DFT-HSE06 predicts that an O vacancy holding one H (charge 0; as H on metal; the missing O was bonded to 2 In and 1 Ga; nearest metals In at 1.9 Å, Ga at 2.0 Å, In at 2.2 Å, Zn at 3.9 Å and Zn at 3.9 Å) in amorphous InGaZnO4 of low density (5.53 g/cm³) (remark: not checked against measurements; a learned potential made the glass) has an energy relative to the mean of the two neighbouring charge states (positive if this form is never stable) of 0.68 eV.